First-principles data

| compound | symmetry | case | method | remark | result | measured |
|---|---|---|---|---|---|---|
| Cd4SSeTe2 | I-42m, #121 | - | GGA-PBEsol | - | formation energy from the elements -0.47 eV atom⁻¹ | - |
| UWN4 | P4/mmm, #123 | under biaxial strain of +1.5% in the (001) plane | LDA+SOC | - | theoretical band gap E_g 0.00 eV | - |
| NaLiZnTe2 | I-4m2, #119 | - | LDA | doubtful: the cell is unstable against strain in DFT | stiffness matrix element C11 72.54 GPa; stiffness matrix element C12 8.99 GPa; stiffness matrix element C13 15.87 GPa; stiffness matrix element C33 73.72 GPa; stiffness matrix element C44 -8.87 GPa | - |
| Mg2CdGe4O7 | R3m, #160 | - | LDA | doubtful: it includes the strain energy of another functional's geometry | formation energy from the elements -1.53 eV atom⁻¹ | - |
| BiHBrI | P3m1, #156 | - | SevenNet-0+D3(BJ) (machine-learned potential) | without LO-TO splitting | highest optical phonon frequency at Γ 740 cm^-1 | - |
| Nb2WMoSe8 | Pmm2, #25 | under uniaxial strain of +1.5% in the [100] direction | optB88-vdW | - | volume per atom 22.5 Å^3/atom | - |
| Fe3Ni2 | P-3m1, #164 | - | r²SCAN | - | DOS within ~0.2 eV of E_F 0.624 states/eV per atom; spin polarization near the Fermi level -56.77 %; highest spin magnetic moment among all atomic sites 3.098 μB | Fe0.6Ni0.4 (alloy, Fm-3m): ordered moment = 2.44 μB (polycrystal, for Fe, 298 K, disordered, neutron scattering) |
| BaSr2MgAs2O | I4mm, #107 | lattice parameters set to BaSr2MgSb2O values | HSE | - | mean nearest-neighbour (NN) spacing 2.682 Å; average first-shell bond length around the As site 3.528 Å | - |